DFT results

At the PBE0-D3(BJ)//ωB97X-D3(BJ) level, gaseous Zr(NMe2)2 (name: bis(dimethylamido)zirconium) (remark: not checked against measurements; a ground state's spin is unsure) shows an IE_ad of 5.41 eV, a VEA of 0.23 eV and an adiabatic electron affinity (AEA) of 0.32 eV.